Ag2TeO3 in P2_1/c by DFT (r2SCAN) → calculated band gap 2.0 eV
Ca3HfSnO7 in Pmc21 by hybrid DFT (HSE06) → calculated band gap 4.4 eV
AlSiTe3 in P-31m by hybrid DFT (HSE06) → calculated band gap 1.7 eV
Ba2HgTeO6 in C2/m by hybrid DFT (HSE06) → calculated band gap 2.1 eV
Th3HfO8 in P2_1/c by hybrid DFT (HSE06) → calculated band gap 6.1 eV
CsCo24Ge26 in P-62m by DFT (r2SCAN) → calculated band gap 0.0 eV
NaSrHfTaO6 in P2_1 by hybrid DFT (HSE06) → calculated band gap 5.0 eV
TlIn5GaO9F3 in P1 by hybrid DFT (HSE06) → calculated band gap 2.5 eV